r2SCAN+rVV10 gives a surface O atom (bonded to 3 Ir, and to Ga of the adsorbate; 0.1 Å above the adsorbate-free surface's top heavy atom) beside intact adsorbed GaCl3 on Ir(111), with a quarter layer of O in fcc hollows (2×2) (coverage 0.98 per nm²) (remark: at best metastable, as a reacted form is lower) a length of the shortest oxygen–iridium bond of 2.10 Å, a longest O–Ir bond length of 2.15 Å and a length of the O-Ga bond to the adsorbed species of 1.90 Å.